DFT results

compound  functional  remark  result
Pnma LaYO3(110) on P63mc InN(10-10)  r2SCAN+rVV10  -  work of separation per unit area 1.31 J m⁻²; shortest distance across the interface 2.07 Å; interface dipole potential -2.01 eV
RuO2(110) (P42/mnm)/Zn2SnO4(001) (Imma) [spinel (100)] interface  r2SCAN+rVV10 with HSE06 band edges  this method failed a lab check: a barrier's change between two metals on one substrate  Schottky barrier height for electrons 0.90 eV; Schottky barrier height for holes 1.91 eV
V(110)/SrO-ended cubic perovskite-type SrTiO3(001) interface  r2SCAN+rVV10  -  interfacial distance 2.23 Å
LuIr2(111) (Fd-3m)/Sc2O2S(0001) (P63/mmc) interface  r2SCAN+rVV10 with HSE06 band edges  this method failed a lab check: a barrier's change between two metals on one substrate  Schottky barrier height for electrons 0.39 eV; Schottky barrier height for holes 2.85 eV